Calculated properties

Compound  Case  Method  Remark  ALD window upper limit (scan range 50–400 °C) [°C]
thermal ALD of Ir on Ir(111) from Ir(CH2CHCH2)(CO)3, then N2O  doses: 10 Pa for 2 s then 100 Pa for 10 s, with 5 s purges  a mean-field microkinetic model on r2SCAN+rVV10//rev-vdW-DF2 (worse than guessing on published processes)  this model missed its lab check; the model has no sink for the precursor's carbon, so any that stays limits growth; no sign that the precursor is stable; near this end, growth that counts as self-limited may still rise with the dose  300
thermal ALD of Ru on Ru(0001) from Ru(hfac)2(CO)2, then HCOOH  doses: 10 Pa for 2 s then 100 Pa for 10 s, with 5 s purges, hfac: hexafluoroacetylacetonate  a mean-field microkinetic model on r2SCAN+rVV10//rev-vdW-DF2 (worse than guessing on published processes)  this model missed its lab check; the model has no sink for the precursor's carbon, so any that stays limits growth; no sign that the precursor is stable  400
thermally driven ALD of Ni on Ni(111) with nickel 2,4-pentanedionate, Ni(C5H7O2)2, followed by H₂O₂  doses: 10 Pa for 2 s then 100 Pa for 10 s, with 5 s purges, acac: acetylacetonate  a mean-field microkinetic model on r2SCAN+rVV10//rev-vdW-DF2 (worse than guessing on published processes)  this model missed its lab check; the model has no sink for the precursor's carbon, so any that stays limits growth; no sign that the precursor is stable  400
three-reactant thermal ALD of molybdenum on the Mo(110) facet, with a Mo(CH₂CHCHCH₂)₃ dose, then an O₂ dose, then a CH₃OH dose  doses: 10 Pa for 2 s then 100 Pa for 10 s then 100 Pa for 10 s, with 5 s purges  a mean-field microkinetic model on r2SCAN+rVV10//rev-vdW-DF2 (worse than guessing on published processes)  this model missed its lab check; the precursor already loosens a ligand as it lands; the model has no sink for the precursor's carbon, so any that stays limits growth; no sign that the precursor is stable; saturation is unsure, as dense layers rebuild the surface  225
thermal atomic layer deposition of Co on Co(0001) from CoCl₂ and Si₂H₆, with CoCl₂ dosed first  doses: 10 Pa for 2 s then 100 Pa for 10 s, with 5 s purges  a mean-field microkinetic model on rev-vdW-DF2 (worse than guessing on published processes)  this model missed its lab check; growth may be false or begin too cold, as the functionals may put it too far downhill; some by-products' volatility is assumed; the precursor would condense; the film may be impure  375
thermal ALD of MoSi2 on Si-terminated tetragonal MoSi2(112) from Mo(N(CH3)2)4, then SiH4, then H2  doses: 10 Pa for 2 s then 100 Pa for 10 s then 100 Pa for 10 s, with 5 s purges  a mean-field microkinetic model on rev-vdW-DF2 (worse than guessing on published processes)  this model missed its lab check; growth from the precursor alone may be false; the model has no sink for the precursor's carbon, so any that stays limits growth; no sign that the precursor is stable; rests on which adsorbates are assumed to crowd each other  150
thermal atomic layer deposition of TiN from Ti(C₆H₆)₂, followed by NH₃ and then H₂, on the mixed N/Ti-terminated TiN(100) surface  doses: 10 Pa for 2 s then 100 Pa for 10 s then 100 Pa for 10 s, with 5 s purges  a mean-field microkinetic model on r2SCAN+rVV10//rev-vdW-DF2 (worse than guessing on published processes)  this model missed its lab check; the model lacks some of a nitride's states, so a lack of growth may be false; growth from the precursor alone may be false; the model has no sink for the precursor's carbon, so any that stays limits growth; no sign that the precursor is stable  400
thermal ALD of Cu on Cu(111) from Cu(hfac)(cod), then chd  doses: 10 Pa for 2 s then 100 Pa for 10 s, with 5 s purges, chd: 1,3-cyclohexadiene, cod: 1,5-cyclooctadiene, hfac: hexafluoroacetylacetonate  a mean-field microkinetic model on r2SCAN+rVV10//rev-vdW-DF2 (worse than guessing on published processes)  this model missed its lab check; the precursor already loosens a ligand as it lands; the model has no sink for the precursor's carbon, so any that stays limits growth; no sign that the precursor is stable; the window has gaps; near this end, growth that counts as self-limited may still rise with the dose  400
Rh(hfac)(CO)₂/H₂ thermal ALD process for Rh on Rh(211)  doses: 10 Pa for 2 s then 100 Pa for 10 s, with 5 s purges, hfac: hexafluoroacetylacetonate  a mean-field microkinetic model on RPBE//rev-vdW-DF2 (worse than guessing on published processes)  this model missed its lab check; every site acts as a step edge in the model; the precursor already loosens a ligand as it lands; the model has no sink for the precursor's carbon, so any that stays limits growth; no sign that the precursor is stable  400